r²SCAN+D3(BJ) run on Hf2Sn3Se10 (space group C2/m), -0.75% biaxial strain in the (001) plane finished: electronic DOS in a window of about ±0.4 eV centered on the Fermi energy = 0.151 states/eV per atom, elastic strain energy = 0.833 meV/atom, average in-plane stress (tensile positive) = -0.609 GPa
vdW-DF-cx run on MnF3 (space group Pm-3m, cubic), spins alternating (001) planes finished: electronic DOS in a window of about ±0.4 eV centered on the Fermi energy = 0.209 states/eV per atom, largest local spin magnetic moment μ_spin = 3.575 μB; vs expt.: MnF3 (monoclinic, C2/c): ordered moment = 4 μB (for Mn, neutron diffraction)
GGA-PBEsol run on Cu3SeF8 (space group C222, orthorhombic), on the lattice of Cu3TeF8 finished: electronic DOS in a window of about ±0.4 eV centered on the Fermi energy = 0.482 states/eV per atom, spin polarization near the Fermi level = -63.66 %, largest local spin magnetic moment μ_spin = 0.342 μB
r²SCAN run on Sn3Ge7Si2 (space group Cm, monoclinic), -1% biaxial strain in the (010) plane finished: electronic DOS in a window of about ±0.4 eV centered on the Fermi energy = 0.077 states/eV per atom, elastic strain energy = 2.511 meV/atom, average in-plane stress (tensile positive) = -1.530 GPa
GGA-PBEsol run on PdInF6 (space group P2/c, monoclinic) finished: electronic DOS in a window of about ±0.4 eV centered on the Fermi energy = 0.360 states/eV per atom, E − E(P-1 ordering) = -36.27 meV/atom
HSE run on MoWSi4 (space group P4/nmm, tetragonal), -1% biaxial strain in the (001) plane finished: electronic DOS in a window of about ±0.4 eV centered on the Fermi energy = 0.053 states/eV per atom
r²SCAN run on CaLaY2Te4 (space group Imma, orthorhombic), Imma order with 62% unlike pairs finished: electronic DOS in a window of about ±0.4 eV centered on the Fermi energy = 0.537 states/eV per atom, E − E(P2/m ordering) = 19.68 meV/atom
BEEF-vdW run on CdSn2Se2Te (space group Fmmm) finished: electronic DOS in a window of about ±0.4 eV centered on the Fermi energy = 0.214 states/eV per atom
BLYP run on MnAl3 (space group P42/mnm) finished: electronic DOS in a window of about ±0.4 eV centered on the Fermi energy = 0.361 states/eV per atom, spin polarization near the Fermi level = 18.48 %, largest local spin magnetic moment μ_spin = 0.930 μB
GGA-PBEsol run on Mo3AsP2 (space group R32, rhombohedral), R32 order with 42% unlike pairs finished: electronic DOS in a window of about ±0.4 eV centered on the Fermi energy = 0.427 states/eV per atom, total energy with respect to the R32 configuration with 67% unlike-atom pairs = -11.62 meV/atom
HSE run on Co6LiZnGa4 (space group I4/mmm, tetragonal) finished: electronic DOS in a window of about ±0.4 eV centered on the Fermi energy = 0.284 states/eV per atom
vdW-DF-cx run on C20H20F6O4PS12 (space group P-1, triclinic), +1.5% uniaxial strain along [010] finished: electronic DOS in a window of about ±0.4 eV centered on the Fermi energy = 0.069 states/eV per atom
rVV10 run on Sr4In2Au6Sn3Ge5 (space group Fmm2) finished: electronic DOS in a window of about ±0.4 eV centered on the Fermi energy = 0.305 states/eV per atom
LDA run on Ti3Ru2Ir (space group I4/mmm, tetragonal), I4/mmm order with 67% unlike pairs finished: electronic DOS in a window of about ±0.4 eV centered on the Fermi energy = 0.953 states/eV per atom
SCAN run on VMo2TaSe8 (space group P3m1, trigonal) finished: electronic DOS in a window of about ±0.4 eV centered on the Fermi energy = 0.196 states/eV per atom, spin polarization near the Fermi level = -8.02 %, largest local spin magnetic moment μ_spin = 1.163 μB
GGA-PBEsol run on Sc2TeSe (space group R3m), R3m order with 40% unlike pairs finished: electronic DOS in a window of about ±0.4 eV centered on the Fermi energy = 0.454 states/eV per atom